DFT results

Bi4Te3SeS2 in No. 8; DFT-LDA (remark: doubtful: it includes the strain energy of another functional's geometry); alloy formation enthalpy from the C2/m parent compounds Bi2Te2S and Bi2Se2S 3.736 meV/atom
Bi2TeSeS in No. 12; r2SCAN meta-GGA (remark: doubtful: it includes the strain energy of another functional's geometry); alloy formation enthalpy from the C2/m parent compounds Bi2Te2S and Bi2Se2S 1.954 meV/atom